Crystal, Symmetry, Theory, Remark, Alloy formation enthalpy from the R-3 parent compounds YBr3 and TiBr3 [meV atom⁻¹]
YTiBr6, "R3, no. 146", HSE06+D3(BJ), doubtful: it includes the strain energy of another functional's geometry, 9.747